Relaxed structures from a DFT study of the As vacancy at the Ga core of the Frank partial of vacancy type in GaAs (F-43m)

They can include metastable forms and reference structures, such as a clean host or a free molecule. Learned potentials proposed many of the starting structures, and made any amorphous part.

The defect in the dipole's cell (As307Ga308, charge +1), relaxed in r2SCAN:
615
Lattice="21.3215 -21.2769 -1.8854 20.0624 21.2769 1.9412 0 0 16.0337" pbc="T T T"
Ga 26.287 -11.048 0.039
As 26.286 -8.58 0.047
Ga 28.523 -7.59 0.048
As 33.064 -7.439 0.049
Ga 7.865 -6.641 0.041
Ga 23.982 -4.576 0.017
As 7.916 -4.171 0.032
Ga 10.279 -3.617 -0.03
Ga 3.356 -2.958 0.03
As 3.499 -0.473 0.043
As 37.712 -0.353 0.044
As 19.108 -18.343 0.085
Ga 21.495 -17.582 0.092
As 21.582 -15.119 0.073
Ga 23.94 -14.342 0.063
Ga 16.94 -14.108 0.073
As 23.966 -11.877 0.056
As 16.994 -11.642 0.07
Ga 19.338 -10.957 0.066
Ga 12.428 -10.404 0.075
As 19.366 -8.506 0.067
As 12.444 -7.949 0.09
Ga 21.685 -7.767 0.056
Ga 14.812 -7.389 0.062
Ga 35.277 -6.256 0.058
As 21.685 -5.32 0.062
As 28.497 -5.129 0.071
As 14.847 -4.957 0.066
Ga 17.19 -4.326 0.076
Ga 30.58 -3.851 0.11
As 35.284 -3.73 0.054
Ga 37.646 -2.848 0.056
As 24.034 -2.138 0.061
As 17.256 -1.908 0.102
Ga 19.57 -1.169 0.091
Ga 12.704 -0.593 0.102
Ga 14.956 2.122 0.223
As 12.602 1.74 0.877
Ga 9.47 7.574 1.793
As 7.36 6.185 1.945
As 14.093 7.659 1.931
As 9.532 10.037 1.891
Ga 11.684 11.344 1.923
Ga 27.458 -14.295 2.041
Ga 29.679 -10.619 2.027
As 4.507 -3.836 2.032
Ga 6.895 -3.167 2.035
As 7.175 -0.653 2.025
As 34.072 -0.303 2.033
Ga 4.815 0.315 2.022
Ga 38.955 0.454 2.047
Ga 31.86 0.957 2.045
As 4.97 2.818 2.012
As 32.149 3.449 2.001
Ga 7.376 3.605 2.022
Ga 34.534 4.021 2.012
As 25.31 4.342 2.023
As 18.538 4.525 2.048
Ga 27.65 4.923 2.009
Ga 20.826 5.304 2.03
As 34.645 6.509 2.006
As 27.726 7.355 1.992
As 20.846 7.742 1.994
Ga 30.104 7.861 1.996
Ga 23.161 8.476 1.996
Ga 16.339 8.586 1.967
As 30.123 10.318 1.992
As 23.189 10.92 1.981
As 16.308 11.027 1.955
Ga 25.528 11.603 1.984
Ga 18.615 11.865 1.966
As 25.563 14.05 1.976
As 18.639 14.321 1.957
Ga 20.98 15.102 1.966
As 21.047 17.562 1.959
As 22.681 -18.409 2.101
Ga 17.938 -17.494 2.087
As 25.117 -15.15 2.071
As 18.058 -15.016 2.077
Ga 20.418 -14.287 2.078
As 20.467 -11.824 2.071
As 27.471 -11.788 2.051
As 13.545 -11.337 2.068
Ga 22.801 -11.068 2.063
Ga 15.897 -10.717 2.074
As 22.806 -8.61 2.063
As 15.92 -8.266 2.077
As 29.757 -8.143 2.056
Ga 25.114 -7.831 2.056
As 8.959 -7.567 2.052
Ga 18.266 -7.623 2.074
Ga 11.308 -6.962 2.064
Ga 31.893 -6.766 2.062
As 25.038 -5.364 2.065
As 18.294 -5.185 2.08
Ga 27.322 -4.693 2.12
As 11.325 -4.479 2.072
Ga 20.605 -4.452 2.079
As 31.901 -4.249 2.089
Ga 13.732 -4.112 2.072
Ga 34.078 -2.914 2.054
As 20.714 -2.018 2.084
As 13.712 -1.717 2.082
Ga 23.023 -1.244 2.121
Ga 16.088 -1.072 2.091
As 22.992 1.177 2.054
As 16.258 1.319 2.099
Ga 25.298 1.935 2.093
Ga 18.524 2.097 2.071
Ga 13.993 5.266 2.134
As 11.568 4.75 2.544
As 12.747 1.502 3.393
As 10.849 6.891 3.668
Ga 26.661 -1.353 3.831
Ga 29.209 -1.709 3.867
Ga 12.897 8.285 3.912
As 12.89 10.72 3.932
As 15.15 14.252 3.948
As 17.505 17.598 3.95
As 19.972 20.875 3.947
As 12.448 -7.936 4.045
Ga 28.491 -7.59 4.046
Ga 30.515 -3.745 4.035
Ga 3.356 -2.962 4.029
As 3.504 -0.477 4.001
As 37.714 -0.354 4.049
Ga 1.165 0.394 3.995
As 30.472 0.416 4.006
Ga 35.366 0.516 4.031
As 26.416 1.055 4.05
Ga 15.042 2.115 4.035
As 8.555 2.614 4.05
As 35.618 3.045 4.019
Ga 3.75 3.648 3.998
As 28.738 4.12 4.028
As 21.919 4.452 4.039
Ga 31.124 4.476 4.012
Ga 24.227 5.185 4.042
As 31.211 6.934 4.003
Ga 33.574 7.48 4.012
As 24.275 7.615 3.998
As 17.44 7.781 3.991
Ga 26.613 8.273 3.978
Ga 19.736 8.586 4
As 26.643 10.706 3.981
As 19.75 11.034 3.977
Ga 29.016 11.249 3.994
Ga 15.133 11.774 3.957
Ga 22.077 11.794 3.982
As 22.121 14.251 3.972
Ga 24.475 14.967 3.982
Ga 17.47 15.13 3.958
Ga 19.875 18.398 3.958
As 19.109 -18.345 4.095
Ga 21.495 -17.587 4.105
As 21.579 -15.123 4.085
Ga 23.934 -14.349 4.079
Ga 16.942 -14.109 4.079
As 23.955 -11.883 4.071
As 16.998 -11.642 4.075
Ga 26.268 -11.054 4.056
Ga 19.343 -10.952 4.077
Ga 12.436 -10.39 4.056
As 26.265 -8.589 4.066
As 19.377 -8.499 4.078
Ga 21.698 -7.756 4.077
As 33.076 -7.458 4.054
Ga 14.811 -7.368 4.087
Ga 7.858 -6.637 4.057
Ga 35.28 -6.258 4.062
As 21.707 -5.307 4.082
As 28.51 -5.159 4.12
As 14.838 -4.931 4.099
Ga 23.993 -4.512 4.1
Ga 17.187 -4.322 4.085
As 7.901 -4.164 4.064
As 35.284 -3.732 4.056
Ga 37.644 -2.849 4.065
As 24.272 -2.097 4.052
As 17.255 -1.904 4.076
Ga 19.569 -1.167 4.071
Ga 12.711 -0.784 4.141
As 19.566 1.264 4.099
Ga 21.863 2.02 4.06
As 15.17 4.508 4.093
Ga 17.432 5.349 4.051
Ga 10.269 -3.641 4.178
Ga 8.249 0.111 4.15
Ga 11.028 3.095 4.258
As 10.355 -1.222 4.819
Ga 28.613 1.828 4.756
Ga 9.556 7.33 5.792
As 9.595 9.887 5.843
As 7.348 6.147 5.907
As 13.993 7.53 5.945
Ga 11.684 11.319 5.934
As 27.487 -11.804 6.046
Ga 29.709 -10.658 5.963
As 29.77 -8.168 6.02
Ga 31.882 -6.74 6.032
As 31.857 -4.222 6.037
As 4.47 -3.852 6.042
Ga 23.04 -1.262 6.037
As 34.119 -0.331 6.033
Ga 4.668 0.336 6.031
Ga 31.911 0.857 5.98
Ga 25.24 1.88 6.027
As 4.953 2.819 6.001
As 32.15 3.401 5.995
Ga 7.376 3.597 6.022
Ga 34.522 4.018 6.018
As 25.353 4.317 6.015
Ga 27.674 5.061 6.011
Ga 20.81 5.292 6.044
As 34.647 6.507 6.018
As 27.711 7.457 6.002
As 20.859 7.733 6
Ga 30.107 7.884 6.001
Ga 16.251 8.518 5.985
Ga 23.172 8.477 6
As 30.132 10.336 6
As 23.19 10.918 5.988
As 16.283 10.981 5.967
Ga 25.534 11.583 5.992
Ga 18.594 11.843 5.977
As 25.563 14.036 5.988
As 18.628 14.305 5.966
Ga 20.972 15.093 5.973
As 21.045 17.556 5.963
As 22.693 -18.408 6.113
Ga 17.937 -17.49 6.094
As 25.136 -15.151 6.079
As 18.059 -15.01 6.086
Ga 20.418 -14.28 6.086
Ga 27.493 -14.315 6.054
As 20.473 -11.815 6.081
As 13.536 -11.313 6.074
Ga 22.807 -11.049 6.076
Ga 15.896 -10.728 6.079
As 22.834 -8.589 6.078
As 15.922 -8.283 6.079
Ga 25.138 -7.769 6.076
As 8.973 -7.573 6.059
Ga 18.265 -7.625 6.082
Ga 11.357 -7.09 6.077
As 25.147 -5.318 6.08
As 18.288 -5.19 6.086
As 11.411 -4.663 6.086
Ga 20.598 -4.454 6.082
Ga 27.389 -4.362 6.137
Ga 13.745 -4.008 6.105
Ga 6.837 -3.169 6.065
Ga 34.062 -2.937 6.051
As 20.71 -2.024 6.061
As 13.86 -1.564 6.148
Ga 16.209 -1.03 6.095
As 6.926 -0.638 6.086
Ga 38.964 0.451 6.055
As 22.955 1.162 6.054
As 16.059 1.373 6.14
Ga 18.39 2.112 6.085
As 18.509 4.537 6.074
Ga 13.898 5.081 6.079
As 27.73 -1.944 6.167
As 12.108 3.439 6.391
Ga 28.621 1.835 7.233
As 10.385 -1.186 7.345
As 10.704 6.869 7.849
Ga 29.593 -1.705 7.879
Ga 12.83 8.207 7.942
As 12.873 10.67 7.942
Ga 28.538 -7.615 8.05
As 33.058 -7.435 8.044
As 7.916 -4.171 8.049
Ga 10.279 -3.617 7.987
Ga 3.355 -2.958 8.047
Ga 8.335 0.206 7.966
Ga 1.164 0.396 8.034
As 30.54 0.502 7.997
Ga 35.362 0.517 8.044
As 26.413 1.175 8.045
As 8.587 2.822 8.05
As 35.619 3.046 8.023
Ga 3.77 3.649 8.007
As 28.74 4.123 7.996
As 21.928 4.446 8.039
Ga 31.127 4.483 7.983
Ga 24.233 5.18 8
As 31.213 6.941 8.001
Ga 33.572 7.498 8.014
As 24.274 7.612 8.006
As 17.448 7.781 7.986
Ga 26.611 8.273 8.023
Ga 19.743 8.583 7.993
As 26.639 10.705 8.007
As 19.75 11.03 7.983
Ga 29.011 11.248 8.003
Ga 15.112 11.76 7.962
Ga 22.076 11.788 7.99
As 15.142 14.246 7.957
As 22.112 14.243 7.981
Ga 24.461 14.955 7.986
Ga 17.465 15.127 7.966
As 17.507 17.598 7.957
Ga 19.882 18.4 7.965
As 19.997 20.878 7.955
As 19.108 -18.343 8.1
Ga 21.495 -17.582 8.108
As 21.583 -15.118 8.089
Ga 23.939 -14.342 8.08
Ga 16.948 -14.099 8.09
As 23.968 -11.877 8.074
As 17 -11.634 8.087
Ga 26.286 -11.045 8.056
Ga 19.345 -10.949 8.085
Ga 12.43 -10.401 8.091
As 26.293 -8.586 8.066
As 19.375 -8.499 8.086
As 12.445 -7.946 8.106
Ga 21.694 -7.755 8.081
Ga 14.813 -7.387 8.078
Ga 7.865 -6.641 8.059
Ga 35.271 -6.255 8.07
As 21.705 -5.309 8.084
As 28.537 -5.208 8.089
As 14.846 -4.955 8.083
Ga 24.003 -4.543 8.079
Ga 17.189 -4.324 8.09
Ga 30.583 -3.869 8.103
As 35.275 -3.73 8.062
Ga 37.639 -2.85 8.07
As 24.1 -2.109 8.082
As 17.264 -1.906 8.106
Ga 19.584 -1.171 8.077
Ga 26.338 -1.192 8.054
Ga 12.704 -0.591 8.116
As 3.5 -0.473 8.059
As 37.711 -0.354 8.058
As 19.572 1.258 8.057
Ga 21.867 2.014 8.056
As 15.111 4.527 8.124
Ga 17.388 5.352 8.084
Ga 14.958 2.123 8.24
Ga 10.729 4.359 8.167
As 12.603 1.741 8.893
Ga 9.468 7.577 9.805
As 14.091 7.662 9.947
As 9.528 10.041 9.9
Ga 11.68 11.349 9.929
Ga 29.684 -10.624 10.046
As 4.506 -3.837 10.049
As 7.175 -0.653 10.042
As 34.077 -0.301 10.044
Ga 4.815 0.316 10.039
Ga 31.9 1.012 9.987
Ga 25.288 1.968 10.045
As 4.97 2.818 10.029
As 32.166 3.489 10.002
Ga 7.376 3.605 10.038
Ga 34.55 4.039 10.023
As 25.303 4.369 10.037
Ga 27.65 4.931 10.017
Ga 20.829 5.302 10.042
As 7.36 6.185 9.96
As 34.654 6.523 10.02
As 27.727 7.362 10.011
As 20.848 7.74 10.01
Ga 30.105 7.867 10.008
Ga 23.164 8.471 10.01
Ga 16.338 8.586 9.984
As 30.125 10.323 10.008
As 23.19 10.916 9.998
As 16.306 11.028 9.972
Ga 25.528 11.602 10.001
Ga 18.613 11.865 9.983
As 25.563 14.05 9.993
As 18.637 14.321 9.974
Ga 20.978 15.101 9.983
As 21.046 17.561 9.976
As 22.681 -18.409 10.117
Ga 17.944 -17.489 10.103
As 25.118 -15.15 10.087
As 18.064 -15.011 10.093
Ga 20.424 -14.279 10.094
Ga 27.458 -14.294 10.058
As 20.477 -11.815 10.088
As 27.473 -11.791 10.066
As 13.546 -11.334 10.084
Ga 22.812 -11.05 10.079
Ga 15.898 -10.715 10.09
As 22.838 -8.591 10.079
As 15.919 -8.265 10.094
As 29.764 -8.161 10.07
Ga 25.145 -7.774 10.07
As 8.959 -7.568 10.07
Ga 18.265 -7.622 10.09
Ga 11.307 -6.962 10.081
Ga 31.9 -6.792 10.071
As 25.151 -5.322 10.073
As 18.29 -5.186 10.095
As 11.324 -4.478 10.089
Ga 20.6 -4.454 10.086
Ga 27.407 -4.394 10.079
As 31.913 -4.286 10.091
Ga 13.731 -4.111 10.088
Ga 6.896 -3.167 10.052
Ga 34.07 -2.929 10.068
As 20.685 -2.018 10.089
As 27.712 -1.962 10.054
As 13.713 -1.715 10.094
Ga 22.983 -1.243 10.077
Ga 16.091 -1.072 10.096
Ga 38.956 0.455 10.06
As 22.988 1.181 10.067
As 16.26 1.32 10.115
Ga 18.527 2.095 10.084
As 18.541 4.524 10.064
Ga 13.992 5.268 10.151
As 11.567 4.755 10.562
As 12.747 1.503 11.409
As 10.844 6.897 11.685
Ga 29.617 -1.681 11.753
Ga 12.894 8.291 11.927
As 12.882 10.726 11.945
Ga 3.355 -2.961 12.045
Ga 26.36 -1.226 11.991
As 3.503 -0.477 12.018
Ga 1.165 0.395 12.011
As 30.553 0.52 11.991
Ga 35.376 0.522 12.036
As 35.624 3.052 12.032
Ga 3.75 3.648 12.014
As 28.74 4.122 12.039
Ga 31.129 4.489 12.019
As 31.212 6.943 12.018
Ga 33.577 7.484 12.027
As 24.275 7.618 12.02
As 17.439 7.781 12.007
Ga 26.614 8.274 11.996
Ga 19.736 8.584 12.016
As 26.643 10.707 11.999
As 19.749 11.032 11.994
Ga 29.017 11.249 12.011
Ga 15.128 11.775 11.973
Ga 22.077 11.792 11.999
As 22.121 14.249 11.989
As 15.143 14.253 11.963
Ga 24.474 14.967 11.999
Ga 17.465 15.13 11.975
As 17.501 17.598 11.964
Ga 19.872 18.397 11.973
As 19.972 20.875 11.963
As 19.109 -18.343 12.113
Ga 21.496 -17.585 12.122
As 21.581 -15.121 12.102
Ga 23.936 -14.346 12.095
Ga 16.947 -14.105 12.095
As 23.96 -11.88 12.086
As 16.999 -11.641 12.091
Ga 19.345 -10.952 12.091
Ga 26.274 -11.047 12.07
Ga 12.435 -10.393 12.074
As 26.284 -8.585 12.074
As 19.376 -8.502 12.092
As 12.445 -7.938 12.062
Ga 21.697 -7.761 12.082
Ga 28.512 -7.581 12.062
As 33.075 -7.465 12.078
Ga 14.808 -7.37 12.103
Ga 7.859 -6.637 12.074
Ga 35.278 -6.261 12.082
As 21.703 -5.315 12.087
As 28.506 -5.178 12.092
As 14.834 -4.933 12.115
Ga 23.998 -4.547 12.064
Ga 17.182 -4.324 12.098
As 7.902 -4.164 12.081
Ga 30.563 -3.871 12.09
As 35.285 -3.733 12.073
Ga 37.645 -2.848 12.082
As 24.101 -2.114 12.088
As 17.239 -1.905 12.09
Ga 19.545 -1.161 12.073
As 37.719 -0.353 12.064
As 26.391 1.15 12.062
As 19.565 1.267 12.117
Ga 21.864 2.022 12.073
Ga 15.043 2.115 12.05
As 8.555 2.614 12.067
As 15.171 4.509 12.11
As 21.916 4.453 12.058
Ga 24.222 5.188 12.061
Ga 17.433 5.348 12.066
Ga 10.269 -3.64 12.196
Ga 12.715 -0.783 12.157
Ga 8.25 0.111 12.167
Ga 11.027 3.096 12.274
As 10.357 -1.222 12.835
Ga 28.616 1.825 12.759
Ga 9.555 7.334 13.815
As 7.348 6.148 13.924
As 9.591 9.89 13.871
Ga 29.706 -10.654 13.998
As 34.142 -0.327 14.048
Ga 4.668 0.336 14.048
Ga 31.975 0.909 13.986
As 4.953 2.82 14.018
As 32.165 3.434 14.01
Ga 7.377 3.598 14.039
Ga 34.541 4.03 14.034
Ga 27.681 5.059 14.03
As 34.652 6.515 14.035
As 13.99 7.533 13.96
As 27.712 7.454 14.02
As 20.858 7.734 14.018
Ga 30.108 7.881 14.022
Ga 16.249 8.518 14.001
Ga 23.17 8.478 14.022
As 30.132 10.333 14.019
As 23.19 10.919 14.006
As 16.28 10.982 13.982
Ga 11.683 11.314 13.956
Ga 25.533 11.584 14.01
Ga 18.591 11.843 13.993
As 25.563 14.037 14.005
As 18.626 14.306 13.981
Ga 20.97 15.093 13.989
As 21.043 17.556 13.978
As 22.693 -18.407 14.13
Ga 17.938 -17.49 14.113
As 25.136 -15.15 14.096
As 18.058 -15.011 14.103
Ga 20.418 -14.281 14.103
Ga 27.493 -14.315 14.072
As 20.473 -11.817 14.097
As 27.486 -11.804 14.064
As 13.532 -11.32 14.091
Ga 22.806 -11.052 14.089
Ga 15.892 -10.733 14.095
As 22.831 -8.592 14.088
As 15.917 -8.288 14.095
As 29.758 -8.16 14.055
Ga 25.139 -7.786 14.075
As 8.973 -7.575 14.076
Ga 18.258 -7.632 14.095
Ga 11.357 -7.092 14.094
Ga 31.887 -6.776 14.071
As 25.136 -5.331 14.067
As 18.28 -5.197 14.1
As 11.41 -4.664 14.103
Ga 20.589 -4.467 14.087
Ga 27.375 -4.393 14.079
As 31.886 -4.254 14.097
Ga 13.744 -4.009 14.123
As 4.47 -3.851 14.058
Ga 6.837 -3.168 14.081
Ga 34.081 -2.938 14.077
As 20.634 -2.032 14.09
As 27.745 -1.968 14.06
Ga 22.929 -1.255 14.06
Ga 16.209 -1.03 14.117
As 6.926 -0.638 14.102
Ga 38.965 0.453 14.072
As 22.951 1.168 14.081
Ga 25.234 1.91 14.071
Ga 18.388 2.112 14.104
As 25.351 4.337 14.051
As 18.509 4.537 14.093
Ga 13.897 5.083 14.095
Ga 20.808 5.293 14.064
As 13.86 -1.565 14.167
As 16.058 1.372 14.158
As 12.108 3.44 14.407
Ga 28.634 1.821 15.227
As 10.385 -1.186 15.362
Ga 29.72 -1.666 15.658
Ga 26.143 -1.142 15.664
As 10.705 6.869 15.869
Ga 8.335 0.206 15.983
As 30.575 0.528 15.99
As 35.618 3.048 16.043
Ga 3.771 3.649 16.024
As 28.734 4.105 16.013
Ga 31.125 4.467 16.017
Ga 24.229 5.182 16.039
As 31.209 6.928 16.023
Ga 33.568 7.49 16.035
As 24.273 7.613 16.03
As 17.447 7.781 16.002
Ga 12.83 8.206 15.962
Ga 26.611 8.271 16.042
Ga 19.741 8.583 16.011
As 12.874 10.669 15.964
As 26.639 10.703 16.024
As 19.749 11.031 15.999
Ga 29.01 11.246 16.022
Ga 15.112 11.759 15.98
Ga 22.074 11.79 16.007
As 15.143 14.245 15.976
As 22.111 14.244 15.997
Ga 24.461 14.956 16.003
Ga 17.466 15.128 15.983
As 17.508 17.599 15.974
Ga 19.883 18.401 15.982
As 19.997 20.879 15.972
Ga 1.164 0.396 16.051
Ga 35.365 0.522 16.069
As 26.445 1.142 16.102
As 19.569 1.259 16.079
Ga 21.862 2.017 16.084
As 8.587 2.822 16.067
As 21.924 4.448 16.062
As 15.11 4.526 16.14
Ga 17.386 5.352 16.102
Ga 10.728 4.359 16.184
